V₂CSb in P6₃/mmc, no. 194; GGA-PBEsol; enthalpy of formation -0.4 eV per atom
ScPd₆In₂ in P-62m, no. 189; r2SCAN-L; enthalpy of formation -0.6 eV per atom
Zr2FeRh in Fm-3m; MACE-MPA-0 (machine-learned potential); enthalpy of formation -0.4 eV per atom
YScMg₆ in P4/mmm, no. 123; PET-MAD-S 1.6 (machine-learned potential); enthalpy of formation 0.0 eV per atom
ordered FeSn₀.₅Si₀.₅ in P4/mmm, no. 123; WC (remark: doubtful: it includes the strain energy of another functional's geometry); enthalpy of formation -0.1 eV per atom
Sn2Se in P63/mmc; r²SCAN; enthalpy of formation 0.0 eV per atom
Cr₄Ge₂CN in P-3m1, no. 164, ferromagnetically ordered; r²SCAN; enthalpy of formation -0.2 eV per atom
As2Te3 in R-3c; LDA (remark: doubtful: it includes the strain energy of another functional's geometry); enthalpy of formation 0.1 eV per atom; vs measured: As2Te3 (C2/m): formation enthalpy = -9 kcal/mol (298 K)
BaPtO₃ in P6₃22, no. 182; r²SCAN; enthalpy of formation -1.7 eV per atom
ScPtCuIn in F-43m, no. 216; r²SCAN; enthalpy of formation -0.7 eV per atom
Pd2Sn3Pb in Pn-3m; GGA-PBEsol; enthalpy of formation -0.4 eV per atom
NbNi₄Pd₂Zn in P-4m2, no. 115; LAK (remark: doubtful: it includes the strain energy of another functional's geometry); enthalpy of formation -0.1 eV per atom
Na5BiO5 in C2/m; r²SCAN; enthalpy of formation -1.6 eV per atom
HfSn₂S₂Te₂Se₂ in C2/m, no. 12; r2SCAN+D3(BJ) (remark: doubtful: it includes the strain energy of another functional's geometry); enthalpy of formation -0.7 eV per atom
Ca5MgIr2O12 in P1; r²SCAN; enthalpy of formation -2.3 eV per atom
Cu₂ZnGa₂S₅ in Cm, no. 8; WC (remark: doubtful: it includes the strain energy of another functional's geometry); enthalpy of formation -0.6 eV per atom
Cu₂BiSbS₂Cl₄ in Amm2, no. 38; HSE (remark: doubtful: it includes the strain energy of another functional's geometry); enthalpy of formation -0.6 eV per atom
NbSi₂ in P6/mmm, no. 191; PET-OMat-S (machine-learned potential); enthalpy of formation -0.1 eV per atom; vs measured: NbSi2 (P6222): formation enthalpy = -138 kJ/mol (298 K)
Sn₃STe₂ in Cm, no. 8; GGA-PBEsol; enthalpy of formation -0.3 eV per atom
MgHgSi₂P₄ in I-4, no. 82; SOGGA11 (remark: doubtful: it includes the strain energy of another functional's geometry); enthalpy of formation -0.3 eV per atom
Ta₄Fe₂NiPtSn₄ in I-4, no. 82; r²SCAN; enthalpy of formation -0.2 eV per atom
CoRuNi₂Cu₈ in I4/mmm, no. 139; r²SCAN; enthalpy of formation 0.1 eV per atom
MgVO3 in Cmcm; AM05 (remark: doubtful: it includes the strain energy of another functional's geometry); enthalpy of formation -2.5 eV per atom
ZrCr₂AlC₂ in P6₃/mmc, no. 194; PET-OMat-S (machine-learned potential); enthalpy of formation -0.3 eV per atom